Simulation summary

Calculations on Ir4Ru2Ni3 (C2/m, #12) with r2SCAN yield a Bader partial charge averaged over Ni sites of 0.21 e, a Bader partial charge averaged over Ru sites of 0.25 e and a Bader partial charge averaged over Ir sites of -0.28 e.
With r²SCAN+rVV10, we obtain for C19H12INO (P2_1, #4) a Bader partial charge averaged over C sites of 0.01 e, a Bader partial charge averaged over H sites of 0.08 e, a Bader partial charge averaged over O sites of -0.61 e, a Bader partial charge averaged over N sites of -0.67 e and a Bader partial charge averaged over I sites of 0.11 e.